orthorhombic ordered In0.2Al0.8As0.2Sb0.8 (Imm2, #44), on the lattice of GaAl4AsSb4
functional: r2SCAN meta-GGA
electron effective mass m*: 0.19 m_0

cubic MgZr3P (Pm-3m, #221)
functional: r2SCAN meta-GGA
formation energy per atom: -0.4 eV per atom

monoclinic ordered GaI0.5Br0.5 (C2/m, #12)
functional: r²SCAN-L
remark: doubtful: it includes the strain energy of another functional's geometry
formation energy per atom: -0.6 eV per atom

monoclinic IrZrTe4 (P2/m, #10)
functional: rVV10
near-Fermi-level density of states (DOS, window half-width ≈ 0.2 eV): 0.513 states/eV per atom
G_VRH: 11.46 GPa
Young's modulus (Voigt–Reuss–Hill average): 30.71 GPa
ν_VRH: 0.339
longitudinal sound velocity vl (polycrystalline): 2.490 km/s
transverse sound velocity vt of the polycrystalline aggregate: 1.228 km/s